Simulation summary

(C16H17ONSe)(C16H17O2N) (P1), (010) surface by r2SCAN+D4 => E_surf 0.10 J m⁻²
CuCrO4 (P-1), (001) surface by r2SCAN+U+rVV10 (remark: may be polar) => E_surf 1.20 J m⁻²
Ca2Ru2Al2B (C2/m), (001) surface by r²SCAN => E_surf 0.65 J m⁻²
orthorhombic SmAlO3 (010) by r²SCAN => E_surf 1.74 J m⁻²